tetragonal BaCu2O2(101) with a cubic TiN(100) overlayer, fit 2 by r2SCAN+rVV10 (remark: this method failed a lab check: work of separation) => work of separation per unit area 1.18 J/m^2
orthorhombic Sc2Se3(001) with a cubic Co2MnGe(110) overlayer by r2SCAN+rVV10 (remark: this method failed a lab check: work of separation) => work of separation per unit area 1.78 J/m^2
orthorhombic Sr2GeSe4(100) with a tetragonal Cu2HgSiTe4(110) overlayer by r2SCAN+rVV10 => work of separation per unit area 0.567 J/m^2, shortest nearest-neighbor distance across the interface 2.28 angstrom, dipole-induced potential shift at the interface 0.931 eV
F-43m ZnS(110) on Pnma GdScO3(100) by r2SCAN+rVV10 => work of separation per unit area 1.28 J/m^2, shortest nearest-neighbor distance across the interface 1.97 angstrom, dipole-induced potential shift at the interface 1.32 eV
hexagonal Ru(0001) with an orthorhombic SrNbO3(010) overlayer by r2SCAN+rVV10 => work of separation per unit area 2.95 J/m^2, shortest nearest-neighbor distance across the interface 2.28 angstrom, work function difference (SrNbO3 minus Ru) -3.12 eV
orthorhombic LaFeO3(100) with an orthorhombic CaTiO3(001) overlayer by r2SCAN+rVV10 => work of separation per unit area 2.66 J/m^2, shortest nearest-neighbor distance across the interface 1.95 angstrom, dipole-induced potential shift at the interface -0.291 eV
hexagonal Yb3Si5(10-10) with a hexagonal YGa2(11-20) overlayer by r2SCAN+rVV10 => work of separation per unit area 2.83 J/m^2, shortest nearest-neighbor distance across the interface 2.35 angstrom
Fm-3m CeO2(110) on Pm-3m SrTiO3(110) by r2SCAN+rVV10 => work of separation per unit area 1.27 J/m^2, shortest nearest-neighbor distance across the interface 2.27 angstrom, dipole-induced potential shift at the interface -1.03 eV
Ag(111) on TiO2-ended BaTiO3(001) (cubic perovskite structure) by r2SCAN+rVV10 (remark: this method failed a lab check: a work of adhesion's change between two substrates) => interface separation energy 0.900 J/m^2, adhesion energy W_ad (capped at twice the metal's surface energy) 0.899 J/m^2, Young contact angle θ_Y 106 °
rhombohedral Ga2O3(0001) with a cubic Ag(111) overlayer by r2SCAN+rVV10 (remark: this method failed a lab check: work of separation) => work of separation per unit area 1.14 J/m^2
cubic SrO(100) with a cubic BN(100) overlayer by r2SCAN+rVV10 => work of separation per unit area 3.77 J/m^2, shortest nearest-neighbor distance across the interface 1.46 angstrom, dipole-induced potential shift at the interface 4.60 eV
P21/c SrNb2O6(011) on R-3m Bi2Te2S(0001) by r2SCAN+rVV10 => work of separation per unit area 0.312 J/m^2, shortest nearest-neighbor distance across the interface 2.85 angstrom, dipole-induced potential shift at the interface -0.395 eV
tetragonal YVO4(100) with an orthorhombic CsS(011) overlayer by r2SCAN+rVV10 => work of separation per unit area 0.300 J/m^2, shortest nearest-neighbor distance across the interface 2.98 angstrom, dipole-induced potential shift at the interface -1.66 eV
tetragonal IrO2(100) with a cubic Al(110) overlayer, fit 2 by r2SCAN+rVV10 => work of separation per unit area 4.46 J/m^2, shortest nearest-neighbor distance across the interface 1.75 angstrom, work function difference (Al minus IrO2) -2.20 eV
hexagonal Hf5Ge3(10-10) with an orthorhombic SrRuO3(100) overlayer by r2SCAN+rVV10 => work of separation per unit area 4.22 J/m^2, shortest nearest-neighbor distance across the interface 1.93 angstrom, work function difference (SrRuO3 minus Hf5Ge3) 1.18 eV
tetragonal TiAlN2(001) [rock salt (100)] with a cubic Ag(100) overlayer by r2SCAN+rVV10 => work of separation per unit area 1.94 J/m^2, shortest nearest-neighbor distance across the interface 2.51 angstrom, work function difference (Ag minus TiAlN2) 2.62 eV
baddeleyite-structured ZrO2(001) with a Cr(110) overlayer by r2SCAN+rVV10 (remark: this method failed a lab check: a work of adhesion's change between two substrates) => interface separation energy 2.18 J/m^2, adhesion energy W_ad (capped at twice the metal's surface energy) 2.18 J/m^2, Young contact angle θ_Y 108 °
Pnma LaGaO3(100) on R-3m NaInS2(10-14) by r2SCAN+rVV10 => work of separation per unit area 0.886 J/m^2, shortest nearest-neighbor distance across the interface 2.14 angstrom, dipole-induced potential shift at the interface -0.556 eV
hexagonal InN(11-20) with a tetragonal CuInS2(101) overlayer by r2SCAN+rVV10 => work of separation per unit area 1.05 J/m^2, shortest nearest-neighbor distance across the interface 1.87 angstrom, dipole-induced potential shift at the interface 0.747 eV
tetragonal Cu2CdSnTe4(001) with a cubic Sc3InN(100) overlayer by r2SCAN+rVV10 (remark: this method failed a lab check: work of separation) => work of separation per unit area 2.51 J/m^2
orthorhombic Cu2HgSiSe4(010) with a tetragonal WSi2(001) overlayer by r2SCAN+rVV10 (remark: this method failed a lab check: work of separation) => work of separation per unit area 1.10 J/m^2
Pm-3m SrZrO3(110) on Fd-3m Ge(110), fit 2 by r2SCAN+rVV10 => work of separation per unit area 1.41 J/m^2, shortest nearest-neighbor distance across the interface 1.90 angstrom, dipole-induced potential shift at the interface -1.45 eV
cubic TbN(100) with a cubic Au(111) overlayer by r2SCAN+rVV10 (remark: this method failed a lab check: work of separation) => work of separation per unit area 1.51 J/m^2
orthorhombic BaCO3(001) with a cubic Li2O(111) overlayer by r2SCAN+rVV10 => work of separation per unit area 0.530 J/m^2, shortest nearest-neighbor distance across the interface 1.95 angstrom, dipole-induced potential shift at the interface 0.888 eV